DFT results

* Ag2PdSn (Pmmn, No. 59): GGA-PBE (remark: doubtful: it includes the strain energy of another functional's geometry) E_form -0.1 eV per atom
* NbMoS4 (Pm): LDA (remark: doubtful: it includes the strain energy of another functional's geometry) E_form -1.2 eV per atom
* cubic perovskite CaTiO3: PW91 (remark: doubtful: it includes the strain energy of another functional's geometry) E_form -3.1 eV per atom; vs experiment: CaTiO3 (Pnma): formation enthalpy -1660.6 kJ/mol (298 K)
* Ba2SnZrO6 (P4/mmm, No. 123): GGA-PBEsol E_form -2.9 eV per atom
* InAl3O6 (Cm, No. 8): PBE+D3(BJ) E_form -2.6 eV per atom
* Al2CO (P-6m2, No. 187): SevenNet-l3i5 (machine-learned potential) E_form -1.2 eV per atom
* CoNi2Cu (C2/m): r²SCAN (remark: doubtful: it includes the strain energy of another functional's geometry) E_form 0.1 eV per atom
* Mg2SnSiO6 (R3, No. 146): r²SCAN E_form -2.6 eV per atom